Simulation summary

Calculations on TlErTe2 (R-3m, #166) with r2SCAN (remark: not the ground state; doubtful: the cell isn't fully relaxed) yield a total magnetic moment per atom of 0.7 μ_B/atom.
With M06-SX, we obtain for K2FeGeTe4 (I-42m, #121) (ε_[001] = -0.5%, uniaxial) a total magnetic moment per atom of 0.5 μ_B/atom.
With r2SCAN, we obtain for FeCo3Mn4 (Im-3m) (remark: doubtful) a total magnetic moment per atom of 1.9 μ_B/atom.
Calculations on MgGdPtGe2 (I-4m2) with AM05+U yield a total magnetic moment per atom of 1.4 μ_B/atom.
Calculations on RuNi8 (I4/mmm, #139) with PBEsol yield a total magnetic moment per atom of 0.6 μ_B/atom.
Calculations on NaLiNi2O4 (P-1) with r2SCAN yield a total magnetic moment per atom of 0.2 μ_B/atom.
Calculations on TiNbO4 (I-4m2, #119) (ε_[001] = +2%, uniaxial) with PBEsol yield a total magnetic moment per atom of 0.1 μ_B/atom.
Calculations on ZrFe2Ga (Fm-3m) (on the lattice of TiFe2Ga) with PBEsol yield a total magnetic moment per atom of 0.2 μ_B/atom.
With rVV10, we obtain for CuSiO3 (Pmma) (+3% uniaxial strain along [010]) (remark: not the ground state) a total magnetic moment per atom of 0.2 μ_B/atom.
Calculations on AlCoCuNi (Pmmm, #47) with MS-PBEl yield a total magnetic moment per atom of 0.3 μ_B/atom.
With AM05, we obtain for ordered Hf0.5Zr0.5Mn2 (F-43m, #216) a total magnetic moment per atom of 0.5 μ_B/atom.
Calculations on Co3PtN (Pm-3m, #221) with LDA yield a total magnetic moment per atom of 1.0 μ_B/atom.